{"formula": "Cl₆Na₂Zr", "sg": "I4/m", "xc": "GW (G0W0@PBE)", "theoretical band gap [eV]": 6.24}
{"formula": "CrCuTe4", "sg": "P2/m", "case": "-1.5% biaxial strain in the (100) plane", "xc": "DFT (LDA)", "theoretical band gap [eV]": 0.00}
{"formula": "BaIn₂N₂Pb", "sg": "Imma", "xc": "DFT-HSE06", "theoretical band gap [eV]": 0.00}
{"formula": "AuBaSi", "sg": "Pmma", "xc": "DFT (LDA)", "theoretical band gap [eV]": 0.00}